Computed values

r2SCAN predicts that diffusion of the interstitial O along the Σ5 (210)[001] symmetric tilt grain boundary in CsCl-type NiAl (remark: not checked against measurements) has a defect segregation energy, E_seg, from the NiAl bulk to the boundary (negative for attraction) of -2.22 eV. rev-vdW-DF2 predicts that the band of the antisymmetric N-H stretch of weakly hydrogen-bonded NH2 bonded to Al (6 modes per cell) at the reacting site before the step N-H* + HfCl4 → N-HfCl3* + HCl on NH2/H-terminated AlN(10-10) (one NH2 on each surface Al, one H on each surface N) (0.9 nm² cell) (remark: not checked against measurements) has a surface-normal component of the infrared intensity per cell of 2.0 km/mol. HISS predicts that a Si dangling bond (backed by two Si and one Ge) with added H near the interface of HfO2/SiO2 on Si0.75Ge0.25(001) strained to Si (0.5 Å into the Si0.75Ge0.25 from interface 1, the upper (001) face of Si0.75Ge0.25 against SiO2) (remark: one site in one model; a lower structure may be missing; the same calculation in HSE06 missed its lab check) has a binding energy Eb referenced to an isolated H atom, positive for a bound state, with the defect charge unchanged at 0 of 3.52 eV, a binding energy relative to an isolated H atom (positive if bound) with the Fermi level at the valence band maximum of Si0.75Ge0.25 of 3.52 eV, a H binding energy relative to the gas-phase atom (positive when bound, EF midway between the VBM and CBM of Si0.75Ge0.25) of 3.52 eV and a binding energy relative to an isolated H atom with the Fermi level at the conduction band minimum of Si0.75Ge0.25 (positive = bound) of 3.24 eV. RPBE//rev-vdW-DF2 gives the reaction Ti(N(CH3)2)2(NH3)Cl* → Ti(N(CH3)2)2Cl* + NH3* on N/Ti-terminated TiN(100) (remark: this method puts whole depositions too far uphill) an energy of reaction with all species adsorbed separately of 0.02 eV.